amorphous MoO3 with 4.1 OH/nm² (model of the native oxide on Mo), reaction Ru(cymene)(chd) → Ru(cymene)* + chd (Ru(cymene)(chd) = (1,3-cyclohexadiene)(p-cymene)ruthenium), 1.46 nm² cell, gas at 10 Pa
functional: transition-state theory on r2SCAN+rVV10
remark: this method missed its lab check on sticking probabilities; a lower path may exist; an upper limit; from a constrained structure, not a true saddle; its electronic state is in doubt; one patch of a glass that a learned potential made; with estimated vibrations
log10 of the net rate per site in s⁻¹ at 150 °C, ignoring competing reactions: -6.9
log10 of the net rate per site in s⁻¹ at 250 °C, ignoring competing reactions: -3.2
log10 of the net rate per site in s⁻¹ at 350 °C, ignoring competing reactions: -1.1
log10 of the net rate per site in s⁻¹ at 450 °C, ignoring competing reactions: -1.0

a-HfO2 slab with 6.7 surface OH per nm², reaction OH* + toluidine → C7H8N* + H2O (toluidine = p-toluidine), 1.19 nm² cell, gas at 10 Pa
functional: transition-state theory on ωB97M-V//r2SCAN+rVV10
remark: not checked against measurements; one patch of a glass that a learned potential made
lg(k_des/s⁻¹) for gaseous product desorption, T = 250 °C: 8.9

bare Cu(111), reaction AlEt3 → C6H14Al* + H* (by C-H scission; AlEt3 = triethylaluminium) at a full inhibitor layer of aniline (bound by aniline → C6H6N* + ½ H2; 5.4 per nm²), 1.48 nm² cell, gas at 10 Pa
functional: transition-state theory on optB88-vdW//r2SCAN+rVV10
remark: not checked against measurements; from a constrained structure, not a true saddle; with estimated vibrations
activation energy for reaction out of the adsorbed state from the Arrhenius equation at 250 °C: 4.20 eV
log10 of the surface reaction rate constant relative to the adsorbed state, k in s⁻¹, T = 250 °C: -28.0
decadic logarithm of the reaction probability per incident molecule at 250 °C: -39.8

methylated amorphous SiO2 (a model of SiOCH), with 2.8 Si-CH3 and 1.4 OH per nm², carrying the product of O-H* + Mo(MeCp)(CO)2(NO) → O-Mo(CO)2(NO)* + MeCpH, reaction Mo(CO)2(NO)* + H2 → Mo(CO)(NO)(H2)* + CO, 1.45 nm² cell, gas at 10 Pa
functional: transition-state theory on optB88-vdW//r2SCAN+rVV10
remark: not checked against measurements; a lower path may exist; one patch of a glass that a learned potential made; the slab may have a lower form
log10 of the net rate per site in s⁻¹ at 150 °C, ignoring competing reactions: -19.2
log10 of the net rate per site in s⁻¹ at 250 °C, ignoring competing reactions: -14.8
log10 of the net rate per site in s⁻¹ at 350 °C, ignoring competing reactions: -11.9
log10 of the net rate per site in s⁻¹ at 450 °C, ignoring competing reactions: -9.7

Ru(0001) (clean surface), reaction Ru(dmpd)2 → C14H21Ru* + H* (by C-H scission; Ru(dmpd)2 = bis(2,4-dimethylpentadienyl)ruthenium) at a full inhibitor layer of (dimethylamino)trimethylsilane (bound by SiMe3(NMe2) → SiC5H14N* + ½ H2; 1.9 per nm²), 1.57 nm² cell, gas at 10 Pa
functional: transition-state theory on r2SCAN+rVV10
remark: not checked against measurements; an unconfirmed saddle; the inhibitors move aside, over an unknown barrier; with estimated vibrations
activation energy for reaction out of the adsorbed state from the Arrhenius equation at 250 °C: 0.87 eV
log10 of the surface reaction rate constant relative to the adsorbed state, k in s⁻¹, T = 250 °C: 4.0

bare W(110), reaction C4H11OSi* → CH3* + C3H8OSi* at a full inhibitor layer of methoxytrimethylsilane (bound by SiMe3(OMe) → SiC4H11O* + ½ H2; 2.7 per nm²), 1.48 nm² cell
functional: transition-state theory on optB88-vdW//r2SCAN+rVV10
remark: r2SCAN+rVV10 missed its lab check on layers' densities and losses; other bonds change too; some of the layer's molecules broke further as it was packed; the products may lie far above their lowest places; with estimated vibrations
log10 k_r (reverse reaction, k_r in s⁻¹) at 250 °C: -10.3

Mo(110)-(2×1)-O (0.5 ML, threefold hollow sites), reaction Hf(NMe2)4 → HfC6H18N3* + C2H6N* (Hf(NMe2)4 = tetrakis(dimethylamido)hafnium) at a full inhibitor layer of butanethiol (bound by BuSH → C4H9S* + ½ H2; 5.0 per nm²), 1.82 nm² cell, gas at 10 Pa
functional: transition-state theory on rev-vdW-DF2//r2SCAN+rVV10
remark: not checked against measurements; from a constrained structure, not a true saddle; the final products' energy is unknown; the inhibitors move aside, over an unknown barrier; with estimated vibrations
log10 of the net rate per site in s⁻¹ at 150 °C, ignoring competing reactions: -78.1
log10 of the net rate per site in s⁻¹ at 250 °C, ignoring competing reactions: -64.6
log10 of the net rate per site in s⁻¹ at 350 °C, ignoring competing reactions: -55.4

bare TiN(100), Co(CO)3(NO) adsorbed on a full inhibitor layer of butanethiol (bound by BuSH → C4H9S* + ½ H2; 5.6 per nm²), 1.78 nm² cell, gas at 10 Pa
functional: transition-state theory on rev-vdW-DF2//r2SCAN+rVV10
remark: not checked against measurements; its electronic state is in doubt; the reference layer relaxed to a lower form; with estimated vibrations
log10 of the equilibrium fractional coverage of the molecular (non-dissociated) precursor state at 250 °C, ignoring its reactions: -11.4